Compound, Symmetry, Theory, Remark, Volume [A^3/atom]
PrNiGe, P63/mmc, PET-OMat-S (machine-learned potential), doubtful: it relaxed to a cell whose proportions differ from the given one's by over 8%, 21